compound; space group; system; theory; average DOS within approximately ±0.4 eV of the Fermi level [states/eV per atom]
C14 HfAl2; P63/mmc; -; MS2; 0.344
V4C3N; Pm-3m; neutral vanadium vacancy (Vac_V) (next to 4 C and 2 N), calculated in a cell of 32 atoms; LDA; 0.499